DFT results

We ran GGA-PBEsol on a Ga atom occupying a Zn lattice site (GaZn) (site 2 of 4) in S2 Se1 Zn3 in R3 (1 out of 12) and found that its cell parameter a is 6.722 Å, its unit-cell edge length c is 18.95 Å, its average of the 4 shortest interatomic distances from the doping site is 2.495 Å and its relative change in volume per atom is 1.566 %.
When Bi substituting for Si in TaSiC2 in P63mc (1 in 8) is calculated with GGA-PBEsol, the cell parameter a is 3.225 Å, the unit-cell edge length c is 11.23 Å, the average of the 4 shortest interatomic distances from the doping site is 2.299 Å and the relative change in volume per atom is 3.951 %.